First-principles data

compound & case & theory & remark & core-level Al 2p3/2 binding-energy shift (relative to the substrate's own line) [eV] & initial-state part of the Al 2p3/2 shift (relative to the substrate's own line) [eV] & final-state (screening) part of the Al 2p3/2 shift (relative to the substrate's own line) [eV] \\
\hline
clean (0001) face of Al₂O₃ in the alpha phase & surface Al atom (bonded to 3 O, and to C of the adsorbate; 0.4 Å above the adsorbate-free surface's top heavy atom) beside intact adsorbed GaEt3, surface concentration Γ = 0.73 nm⁻² & r²SCAN ΔSCF on r²SCAN+rVV10 geometries & its lab check passed, but had no case like this; at best metastable, as a reacted form is lower & -0.32 & -0.46 & 0.14 \\